[r2SCAN meta-GGA] amorphous 4:1:1 indium-gallium-zinc oxide, In atom (bonded to 4 O at 2.04 to 2.13 Å), defect-free, quenched sample 1 (remark: such values missed their lab check, which had only other elements; a learned potential made the glass): ¹¹⁵In NMR quadrupolar coupling parameter C_Q = -256 MHz, electric-field-gradient (EFG) asymmetry η = 0.79
[HSE06 hybrid DFT] 2H-MoS2 in P63/mmc, interstitial Na (remark: a lower state may be missing; this method missed its lab check): highest thermodynamically stable charge state = 1 e, q_min (lowest stable charge state) = 0.00 e
[optB88-vdW//r2SCAN+rVV10] bare (0001) face of ruthenium, reaction MoO2Cl2 → MoO2Cl* + Cl* at a full inhibitor layer of acetic acid (bound by AcOH → C2H3O2* + ½ H2; 7.6 per nm²), less one molecule per cell,, 1.57 nm² cell (remark: not checked against measurements): energy change of reaction from isolated reactants to adsorbed products = -0.49 eV
[transition-state theory on optB88-vdW//r2SCAN+rVV10] amorphous Si3N4 with 4.3×10¹⁴ cm⁻² NH2 and 4.3×10¹⁴ cm⁻² NH, reaction N-H* + MoCl5 → N-MoCl4* + HCl at a full inhibitor layer of benzoic acid (bound by PhCOOH + NH2* → C7H5O2* + NH3; 4.3 per nm²), less one molecule per cell,, 1.16 nm² cell, gas at 10 Pa (remark: not checked against measurements; its edge-sharing tetrahedra may be unusually reactive; one patch of a glass that a learned potential made; the slab has a lower form; with estimated vibrations): Arrhenius E_a of the reaction from the adsorbed state at 400 °C = 2.02 eV, log10 k_fwd (k_fwd in s⁻¹, adsorbed reactant) at 400 °C = -4.4, log10(k_rev/s⁻¹) at 400 °C = 8.3, log10 γ (γ = reaction probability per collision) at 400 °C = -15.7
[RPBE on rescaled r2SCAN geometries] IrAl in Pm-3m, free-standing 0.48 nm diameter [100] nanowire, 4 atoms per repeat, as Al2Ir2: max. site magnetic moment = 0.45 μ_B, minimum local magnetic moment (negative if antiparallel to the largest) = -0.01 μ_B, signed sum of atomic magnetic moments in the 4-atom cell = 0.88 μ_B
[PBE0-D3(BJ)/SMD//B3LYP-D4] aqueous-phase reaction of H3PO4 with SiH(OSiH3)2–OSiH3 (hydrogen silsesquioxane cluster model) that breaks the Si–O bond, 3 further explicit waters, etchant at 1 mol/L, associative path (remark: this method missed its lab check; the change with temperature is unreliable): log₁₀(k_TST/s⁻¹) per bond (80 °C, [etchant] = 1 M) = 0.1, log₁₀(k_TST/s⁻¹) per bond (160 °C, [etchant] = 1 M) = 0.3
[r2SCAN on r2SCAN+rVV10 geometries] pristine RuAl(110), F atom (bonded to Al and 2 Ru of the surface) of reacted SF4 (split into FS (on Ru), F (on Al) and 2 × F (on Al and Ru)), coverage 1.00 per nm² (remark: other products may be lower): Bader effective charge of fluorine in the ground state = -0.80 e, final-state partial charge on F from Bader analysis, including the charge of the core hole = -0.09 e, change in adsorbate Bader electron population from the ground state to the core-hole state (overestimates electron transfer) = 0.38
[HSE06 on r2SCAN+rVV10 geometries] wurtzite AlN doped with 16.7% Lu on the cation sites, stress-free, one quasi-random Al40Lu8N48 cell (remark: this method missed its lab check): theoretical electronic band gap (counting any defect levels) = 4.92 eV
[r2SCAN meta-GGA] Si (Fd-3m) doped with 0.463 at.% substitutional Ge (2.3×10²⁰ cm⁻³), periodic array of neutral dopants, at the undoped r2SCAN lattice, no spin-orbit coupling (remark: not checked against measurements; the relaxation didn't fully converge): valence-band shift ΔE_v relative to the undoped crystal, aligned at the host cores = 0.003 eV, VBM spectral weight = 100 %, Ge-projected weight of the valence-band edge = 0.8 %, conduction-band shift ΔE_c relative to the undoped crystal, aligned at the host cores = 0.001 eV, unfolded spectral weight of the conduction band minimum = 100 %, Ge contribution to the conduction band minimum = 0.5 %
[ωB97M-V//ωB97X-D3(BJ)] gaseous GaF3(py), name: trifluoro(pyridine)gallium (remark: not checked against measurements): IP_vert = 11.05 eV, IP_ad (cation is a complex of weakly interacting fragments) = 10.56 eV, EA_v = 0.74 eV, adiabatic electron affinity (AEA) = 1.27 eV, VDE of the anion = 1.60 eV
[PBEsol ΔSCF on r2SCAN+rVV10 geometries] OH-terminated m-HfO2(-111) (terminal OH: 2.3 nm⁻², bridging OH: 2.3 nm⁻²), surface Hf atom (bonded to 6 O, and to O of the adsorbate; 1.8 Å below the adsorbate-free surface's top heavy atom; one of 2 alike) beside reacted EtCOOH (split into C3H5O2 (on Hf) and H (on O)), coverage 0.76 per nm² (remark: its lab check passed, but had no case like this; other products may be lower; less sure for a transition metal in a compound): E_B(Hf 4f7/2) − E_B(substrate Hf 4f7/2) = 0.11 eV
[r2SCAN+rVV10] am-SiO2 with a surface OH concentration of 4.1 per nm², Si atom (in a molecule with no bond to the surface; bonded to N and 3 C) of intact adsorbed trimethyl(pyrrolidino)silane, coverage 0.69 per nm² (remark: one small patch, and a learned potential made the glass; the surface is metastable, as it has a lower form; at best metastable, as a reacted form is lower): Si–N bond length = 1.77 angstrom, d_min(Si–C) = 1.86 angstrom, maximum Si–C bond length = 1.87 angstrom, height above the topmost non-hydrogen atom of the adsorbate-free surface = 2.3 angstrom